{"formula": "4H-SiC(1-100) with an overlayer of SiO2", "case": "C dangling bond (backed by three Si) (charge -1; 0.2 Å into the 4H-SiC from the interface; nearest its centre are C at 0.0 Å, Si at 1.8 Å and Si at 1.8 Å) in a stack", "xc": "PBEsol on HSE06 geometries", "remark": "atoms' shifts narrowly missed their lab check; one small model of the interface", "defect-induced initial-state C 1s CLS of a single atom at 0.0 Å from the centre of the defect [eV]": -1.85, "defect-induced initial-state Si 2p binding-energy shift for one atom 1.8 Å from the defect center (lower-valued of 2 site types at that distance) [eV]": -1.02, "defect-induced Si 2p BE shift without final-state effects (mean of 2 atoms 1.8 Å from the defect center, higher signed value of the 2 site types there) [eV]": -0.92, "defect-induced initial-state O 1s CLS of a single atom at 2.9 Å from the centre of the defect [eV]": -0.76, "defect-induced initial-state C 1s binding-energy shift for one atom 3.0 Å from the defect center (lower-valued of 2 site types at that distance) [eV]": -0.67, "initial-state ΔBE(C 1s) due to the defect (single atom, higher ΔBE of 2 site types 3.0 Å from defect center) [eV]": -0.60}